Simulation summary

aqueous-phase reaction between PH(O)(OCH2CH3)2 and H2O forming CH3CH2OH and PH(O)(OH)(OCH2CH3), non-ionized species at 1 mol·L⁻¹ in pure water, solvent not modeled explicitly by ωB97M-V/SMD//B3LYP-D4 (remark: checked against only a few measurements) => Gibbs energy of reaction at 25 °C -2.9 kJ/mol, electronic energy of reaction 11.8 kJ/mol
zinc-blende GeSi in F-43m, Be_Ge center by HSE06 => distance from the Be atom to its nearest neighbour, Si (charge -1) 2.20 Å, displacement of the Be atom from the lattice site (charge -1) 0.04 Å, distance from the Be atom to its nearest neighbour, Si (charge -2) 2.19 Å, displacement of the Be atom from the lattice site (charge -2) 0.06 Å
formation of PtH2(CH3)2(CO)2 from Pt(CH3)2(CO)2 and H2 by gas-phase oxidative addition by r²SCAN-D4//ωB97X-D3(BJ) (remark: the same calculation in ωB97M-V missed its lab check on transition metals' reaction enthalpies) => reaction enthalpy at 298 K 61.8 kJ/mol
the gas-phase reaction Ge(NMe2)2(OH)2 → Ge(NMe2)(OH)2 + NMe2 by a collision-limit estimate on ωB97M(2)//PBE0-D3(BJ) (remark: not checked against measurements) => log10 of an upper bound on the high-pressure rate constant in s⁻¹ (200 °C) -14.7, log10 of an upper bound on the high-pressure rate constant in s⁻¹ (300 °C) -8.6, log10 of an upper bound on the high-pressure rate constant in s⁻¹ (400 °C) -4.3
amorphous ZrO2 on amorphous Al2O3, O atom (bonded to 3 Zr at 2.09 to 2.20 Å; 3.2 Å from the defect's centre; 2.5 Å into the amorphous ZrO2 from the interface) at an O vacancy (charge +2; 0.3 Å into the amorphous Al2O3 from the interface) in a stack by PBEsol ΔSCF on HSE06 geometries (remark: atoms' shifts narrowly missed their lab check; one small model of the interface; includes a wider rearrangement of the stack; atoms move off their sites; the defect has rebonded away from its first site; not converged with the cell's size) => core-level O 1s binding-energy shift (relative to the same atom without the defect) 0.81 eV, initial-state part of the O 1s shift (relative to the same atom without the defect) 0.85 eV
dissociative ionization of gaseous AuCl(N2) to AuCl⁺ + N2 + 2e⁻ by electron impact by CCSD(T)//ωB97X-D3(BJ) (remark: not checked against measurements) => thermochemical threshold energy at 0 K 11.57 eV
fcc Rh Σ5 (001) twist grain boundary containing H, 1 solute atom per 0.72 nm² by RPBE (remark: only its sign in r2SCAN was checked against measurements) => Rice-Wang change in the work of separation per solute atom (negative if embrittling) (solute at its most stable site on either fracture surface) -0.51 eV
gaseous SiClI3⁻, doublet, anion of: chlorotriiodosilane by ωB97X-D3(BJ) => Si-Cl distance 2.100 Å, shortest Si-I distance (center to ligand) 2.497 Å, longest Si-I distance (center to ligand) 2.641 Å, smallest Cl-Si-I angle 99 degrees, largest Cl-Si-I angle 102 degrees, smallest I-Si-I angle 102 degrees
gaseous Sn(iPr)⁻, triplet, anion of: isopropyltin by r²SCAN-D4//ωB97X-D3(BJ) (remark: the singlet is spin-contaminated, so the true gap is probably about twice this) => electronic energy of the singlet relative to the triplet 0.19 eV
the gas-phase silylation SiCl4 + SiH2Cl2 → SiHCl2SiCl3 + HCl by PBE0-D3(BJ)//ωB97X-D3(BJ) (remark: not checked against measurements) => activation enthalpy at 298 K (from separated reactants, singlet path) 250.8 kJ/mol
Zn(N(CH3)2) adsorbed on W(110) by rev-vdW-DF2 => net Bader charge on the adsorbate -0.32 e, work function change on adsorption (one adsorbate per 1.14 nm²) -0.67 eV, highest harmonic wavenumber of the adsorbate 2981 cm-1
elemental silicon in Fd-3m, ordered alloy formed by replacing 1 out of every 16 Si atoms with B, Si15B (F-43m), uncharged cell, pure shear stress on (111) along [11-2], other stresses zero by r2SCAN => strain normal to the plane (at 21% shear strain) -0.2 %, strain normal to the plane (at 24.5% shear strain) -0.2 %, strain normal to the plane (at 28% shear strain) -0.4 %, strain normal to the plane (at 31.5% shear strain) -0.5 %, strain normal to the plane (at 35% shear strain) -0.7 %, strain normal to the plane (at 38.5% shear strain) -1.0 %